First-principles data

At the r2SCAN level, an ordered alloy with Zn on 1 of 16 Si sites in Si (silicon) (Fd-3m) (Si15Zn (F-43m), uncharged cell, stretched in the [111] direction with all other strains free to relax) shows a true stress at 15% tensile strain of 18.2 GPa, a true stress at 17.5% tensile strain of 19.6 GPa, a true stress at 20% tensile strain of 19.7 GPa and a true stress at 22.5% tensile strain of 19.1 GPa.